Simulation summary

| Formula | Space group | Case | Functional | Half the trace of the surface stress tensor (tensile positive) [N/m] |
|---|---|---|---|---|
| (110) GaCo5 surface | #12 | a half layer of Ga termination above Co | r2SCAN | 2.4 |
| (010) AlCu2S3 surface | #44 | CuS termination above AlS | r2SCAN | 0.2 |
| ScNiC2 | P4/nmm | (111) surface, ending in C over ScC | r2SCAN | 2.1 |
| (001) RhFeCa2O6 surface | #2 | a half layer of Fe termination above O | r2SCAN | -1.2 |
| YRu2Si2 | I4/mmm | (103) surface, ending in Ru over Si | r2SCAN | 0.9 |
| BaPd4B | Pnma | (011) surface, ending in BaPd over PdB | r2SCAN | 1.3 |
| MgMo3S4 | P-1 | (010) surface, ending in S over S and Mg | r2SCAN | 0.3 |
| (101) Pd5Ni2 surface | #139 | Pd termination above Ni | r2SCAN | 1.3 |
| FeAl | P4/mmm | (110) surface, ending in FeAl over FeAl | r2SCAN | 1.6 |
| (010) TaZrO4 surface | #14 | O termination above O and ZrTa | r2SCAN | 0.7 |
| (110) Y3Ge7 surface | #65 | a half layer of Ge termination above Ge and Ge | r2SCAN | 1.8 |
| (10-10) ordered Sn0.5Ge0.5 surface | #186 | SnGe termination above SnGe | r2SCAN | 0.4 |